Simulation summary

| crystal | symmetry | functional | bulk modulus [GPa] |
|---|---|---|---|
| AgHg₂InS₄ | No. 121 | r2SCAN+rVV10 | 62 |